First-principles data

rhombohedral Mo2AgNa3O8(12-32) in #166 by DFT (r2SCAN) (remark: perhaps lowered by a distortion) -> surface energy γ 0.57 J m⁻²
tetragonal Mo7TaGe4Si12 in #123, interstitial hydrogen (H_i) by DFT (r2SCAN) -> H binding energy (one added atom) -0.96 eV
tetragonal Tl2TeO4 in #135 by DFT (r2SCAN) -> crystallographic density D_x 7.36 g/cm³, energy relative to the most stable decomposition products 57 meV/atom, cohesive energy 3.49 eV/atom; vs experimental value: Tl2TeO4 (phase not stated): density = 6.76 g/cm³ (291 K)
monoclinic Ga3Ba8(40-1) in #12 by r2SCAN+rVV10 -> surface energy γ 0.49 J m⁻²